Computed values

formula	system	functional	remark	C_Q(⁶⁷Zn) [MHz]	EFG asymmetry parameter η
InGaZnO4 in the amorphous state	Zn atom (bonded to 4 O at 1.88 to 2.12 Å), non-defective cell, melt-quench realization 7	DFT (r2SCAN)	such values missed their lab check; a learned potential made the glass	30.7	0.73